Computed values

Within r²SCAN, Ac2CuRuO6 (I4/m, no. 87) is found to have a calculated whole band gap of the insulating spin of 2.32 eV.

Na2CrTiSe4 (P2/m, no. 10) was studied in r²SCAN, where its calculated whole band gap of the insulating spin equals 1.48 eV.

Mg2CdOsO6 (R3) was studied in r²SCAN, where its calculated whole band gap of the insulating spin equals 2.10 eV.

Li2Fe3PtO8 (R-3m, no. 166) was studied in r2SCAN+U, where its calculated whole band gap of the insulating spin equals 1.88 eV.

EuAgSb (P6_3/mmc, no. 194) was studied in r2SCAN+rVV10, where its calculated whole band gap of the insulating spin equals 0.21 eV.

Within r2SCAN+rVV10, Tl3MnSe4 (I-43m, no. 217) is found to have a calculated whole band gap of the insulating spin of 1.91 eV.

Within r2SCAN+U, Ag2FeF6 (P4_2/mnm, no. 136) is found to have a calculated whole band gap of the insulating spin of 2.60 eV.

Within r²SCAN, Cs3Ba2CeO6 (C2/m, no. 12) is found to have a calculated whole band gap of the insulating spin of 2.85 eV.

NiMnAsO6 (P-31c) was studied in r2SCAN+U, where its calculated whole band gap of the insulating spin equals 2.82 eV.

Rb5Ce2Br12 (C2/m, no. 12) was studied in r2SCAN+U, where its calculated whole band gap of the insulating spin equals 2.06 eV.

Within r²SCAN, Cs3AgCd2F9 (P-3m1, no. 164) is found to have a calculated whole band gap of the insulating spin of 3.80 eV.

Within r2SCAN+rVV10, CsCeFeSe3 (Cmcm, no. 63) is found to have a calculated whole band gap of the insulating spin of 2.52 eV.